Simulation summary

r²SCAN+rVV10 on rescaled rev-vdW-DF2 geometries predicts that O substituting for one Ti atom at a depth of 1.0 Å in Si-terminated C54 TiSi2(111) (axes a < b < c, O relaxes off the site) (remark: the same calculation in rev-vdW-DF2 missed its lab check on pure metals; the clean surface is partly reconstructed) has an energy to replace one titanium atom with oxygen, using gaseous H2O minus H2 as the source and solid titanium as the sink of 1.33 eV and a seg. energy (ref. like site at depth 4.7 Å, negative favors this site) of -2.27 eV.